Simulation summary

formula, symmetry, system, functional, remark, formation energy [eV]
monoclinic TaTe2, "C2/m, No. 12", "neutral O interstitial (O_{i}), 27-atom supercell, Te-rich conditions", MACE-MPA-0 (machine-learned potential), doubtful: it includes the strain energy of another functional's geometry, -1.14
BaSr2Ti3O9, "P4/mmm, No. 123", "neutral Ba antisite on the Sr site (Ba_{Sr}), supercell size: 30 atoms, reference: pure elements", DFT (PBEsol), doubtful, 0.34